Simulation summary

crystal	space group	case	method	surface energy per unit area [J m⁻²]
hexagonal BaTiSe₃	-	(213̄0) surface, top layer a half layer of Se, then Se (out of BaSe), Ba (out of BaSe), a half layer of Se and 2 Ti	r2SCAN+rVV10	0.48
ZnPt2AuO6	Cmmm	(021) surface, ending in 2 O over O	DFT (r2SCAN)	0.84
CaAu5	F-43m	(110) surface, ending in half a plane of Au over CaAu3	DFT (r2SCAN)	0.93
monoclinic Fe₈Al₂Si	C2/m	(010) surface, top layer Fe₈Al₂Si, then Fe₈Al₂Si	DFT (r2SCAN)	2.15
Heusler Co₂NbGa	-	(111) surface, top layer a half layer of Ga, then Co	DFT (r2SCAN)	2.74
orthorhombic Pr₆N₃S₄Br	Pnma	(101) surface, top layer S (out of PrNS), then Pr, Pr, S, N, Pr₂NS₂, S, Pr, PrN (out of PrNS) and Pr	DFT (r2SCAN)	0.83
monoclinic Mg₅CrS₆	C2/m	(101̄) surface, top layer S, then Mg₅CrS₄	DFT (r2SCAN)	0.47
ScAu2	I4/mmm	(110) surface, ending in ScAu2 over ScAu2	DFT (r2SCAN)	1.20
HoHg3	P63/mmc	(10-11) surface, ending in 2 Hg over HoHg	DFT (r2SCAN)	0.79
CaZn2P2	P-3m1	(0001) surface, ending in Zn over P	DFT (r2SCAN)	0.57
monoclinic SrP₂	P2₁/c	(111̄) surface, top layer P, then P and Sr	DFT (r2SCAN)	0.75
Y3CoAlS7	P63	(10-10) surface, ending in half a plane of Co over S, S, S, Y, Y, S, AlS, Y, S, S, S, S, Y, AlS, S, Y, Y, S, S, S and 2 Co	DFT (r2SCAN)	0.64
tetragonal Sr₂CuFeO₃S	P4/nmm	(100) surface, top layer Sr₂CuFeO₃S, then Sr₂CuFeO₃S	DFT (r2SCAN)	0.96
monoclinic UO₂(IO₃)₂	P2₁/c	(011) surface, top layer I, then O	DFT (r2SCAN)	0.33
YbPo	Fm-3m	(111) surface, ending in half a plane of Yb over Po	r2SCAN+rVV10	1.01
Ca5SnTe6	C2/m	(10-1) surface, ending in Ca5SnTe6 over Ca5SnTe6	r2SCAN+rVV10	0.44
SmZnSn	P63/mmc	(10-14) surface, ending in Zn over Sn, Sn, Zn and 4 Sm	DFT (r2SCAN)	1.04
monoclinic FeO	C2/c	(111) surface, top layer O, then 2 Fe	r2SCAN+U	0.87
tetragonal Ba₃P₂	I4̄2d	(001) surface, top layer 2 Ba, then 2 P	r2SCAN+rVV10	0.61
cubic GaTi₄S₈	F4̄3m	(110) surface, top layer S (out of TiS), then a half layer of S, Ti (out of TiS), GaTi₂S₄, TiS, 2 S, TiS and GaTi₂S₄	DFT (r2SCAN)	0.59
ScGa2	Cmmm	(001) surface, ending in half a plane of Ga over Sc2Ga	DFT (r2SCAN)	1.40
monoclinic ordered InTe₀.₇₅Se₀.₂₅	P2/c	(010) surface, top layer In₂Te₂, then In₂TeSe	r2SCAN+rVV10	0.41
A15 Mo₃Ge	-	(110) surface, top layer a half layer of Ge, then Mo	DFT (r2SCAN)	2.48
orthorhombic CaAlO(BO₃)	Ccc2	(130) surface, top layer O, then Ca (out of CaB), B (out of CaB), O and 3 O	DFT (r2SCAN)	0.86